Task: estimate the transition-state theory on RPBE//r2SCAN+rVV10 result for the etch step (*O)2SiF2 + HCl(g) → (*O)SiClF2 + *OH (HCl breaking the Si-O back bond; once the site has reacted with 1 HF) on a-SiO2 (1.4 free OH nm⁻²) (at the Si that starts bonded to F at 1.58, F at 1.58, O at 1.59 and O at 1.61 Å, whose 1.59 Å bond breaks, 1.45 nm² cell) (remark: r2SCAN+rVV10 missed its lab check on barriers; one patch of a glass that a learned potential made; one site of one small amorphous model; the surface is metastable, as it has a lower form).
Answer: log₁₀ of the barrier-crossing rate (s⁻¹ per free site) from the gas phase at 25 °C and 1 Torr -30.1, log₁₀ of the barrier-crossing rate (s⁻¹ per free site) from the gas phase at 250 °C and 1 Torr -16.5 and log₁₀ of the barrier-crossing rate (s⁻¹ per free site) from the gas phase at 600 °C and 1 Torr -9.2